{"compound": "trigonal CaSnPbCl6", "space_group": "P312", "method": "HSE03", "computed band gap [eV]": 3.58}
{"compound": "orthorhombic tetralithium orthosilicate", "space_group": "Cmcm", "method": "MACE-MPA-0 (machine-learned potential)", "ΔEf [eV per atom]": -2.47, "lab value": "Li4SiO4 (P21/m): formation enthalpy -552.5 kcal/mol (298 K, crystalline, from the elements)"}
{"compound": "GaB5N4As2", "space_group": "P3m1", "system": "at 8 GPa", "method": "rev-vdW-DF2", "remark": "doubtful", "near-Fermi-level density of states (DOS, window half-width ≈ 0.4 eV) [states/eV per atom]": 0.110}
{"compound": "Cd2PI", "space_group": "P3m1", "system": "-1.6% biaxial strain in the (0001) plane", "method": "rev-vdW-DF2", "strain-induced change in total energy [meV atom⁻¹]": 5.244, "average in-plane normal stress (+ tensile, − compressive) [GPa]": -1.545}
{"compound": "Ir3Ge7", "space_group": "Im-3m", "system": "+1% uniaxial strain along [001]", "method": "DFT (r2SCAN)", "V/N [Å3/atom]": 16.6}
{"compound": "orthorhombic In2AlP2As", "space_group": "Imm2", "method": "DFT-LDA", "ΔEf [eV per atom]": -0.34}
{"compound": "orthorhombic ScInCrO5", "space_group": "Cmc21", "method": "PBE+U", "unit-cell edge length a [Å]": 3.848, "unit cell dimension b [Å]": 10.26, "c-axis length [Å]": 10.61}
{"compound": "monoclinic ordered Ge1.5Si1.5N4", "space_group": "Cc", "system": "at 5 GPa", "method": "DFT (r2SCAN)", "computed Eg (direct) [eV]": 4.319}
{"compound": "orthorhombic CaMgF4", "space_group": "Cmmm", "system": "+3.6% uniaxial deformation along [100]", "method": "HSE06@PBE", "computed band gap [eV]": 8.79}
{"compound": "trigonal Fe5Pd", "space_group": "P-3m1", "method": "DFT (PBE)", "remark": "not the ground state", "near-Fermi-level density of states (DOS, window half-width ≈ 0.4 eV) [states/eV per atom]": 1.158, "DOS spin polarization near EF [%]": -64.04, "max. atomic spin moment ms [Bohr magnetons]": 2.804}
{"compound": "tetragonal iron disilicide", "system": "+1.5% uniaxial deformation along [100]", "method": "rVV10", "remark": "doubtful: differences from other cells or methods may come from unequal k-meshes, smearings or other settings", "lowest ω_opt(Γ) (< 0 if imaginary) [cm⁻¹]": 220.7}
{"compound": "tetragonal MgSnO2", "space_group": "P4mm", "method": "PBE+D3(BJ)", "unit-cell edge length a [Å]": 3.865, "c-axis length [Å]": 4.577, "mass density [g/cm³]": 4.250, "mean nearest-neighbour (NN) spacing [Å]": 2.055}